DFT results

formula, system, method, remark, result
amorphous GaZnO_x (Ga/Zn = 1/2), "Zn atom (bonded to 4 O at 1.90 to 2.08 Å), defect-free quenched configuration #6", HSE06 on r2SCAN geometries, such values missed their lab check; a learned potential made the glass, ⁶⁷Zn C_Q 23.9 MHz
amorphous InZnO_x (In/Zn = 1/5), "Zn atom (bonded to 4 O at 1.94 to 2.05 Å) (the lower in coupling of 2 such), defect-free quenched configuration #3", HSE06 on r2SCAN geometries, such values missed their lab check; a learned potential made the glass, ⁶⁷Zn C_Q -16.6 MHz
amorphous InZnO_x (In/Zn = 1/2), "Zn atom (bonded to 4 O; 2.71 Å from the defect) at an O vacancy holding one H (charge -1; as H on metal; the missing O was bonded to 2 In and 2 Zn; nearest metals Zn at 1.9 Å, In at 2.1 Å, In at 2.3 Å, Zn at 2.7 Å and Zn at 3.2 Å)", LAK on r2SCAN geometries, "such values missed their lab check; a learned potential made the glass; it may ionize in a larger cell; metals trap two of the electrons, and in HSE06 such forms are almost never as stable as charge +1", ⁶⁷Zn C_Q 25.7 MHz
amorphous phase of In-Ga-Zn-O with 2:1:2 cation stoichiometry, "Zn atom (bonded to 3 O and 1 H; to 4 O without the defect; 1.78 Å from the defect) at an O vacancy holding two H (charge 0; as two H on metals; the missing O was bonded to 1 In, 1 Ga and 1 Zn; nearest metals Ga at 1.7 Å, Zn at 2.1 Å, In at 2.2 Å, Zn at 3.4 Å and Ga at 3.5 Å)", r²SCAN, such values missed their lab check; a learned potential made the glass, ⁶⁷Zn C_Q -29.4 MHz; asymmetry parameter of the nuclear quadrupole interaction 0.69